Cu atom dissolved interstitially in amorphous TaC, largest interstitial voids as initial sites, relaxed, arithmetic mean over sites
functional: r²SCAN
remark: not checked against measurements; a learned potential made the glass; the glass settled further at some sites
insertion energy relative to bulk Cu: -0.03 eV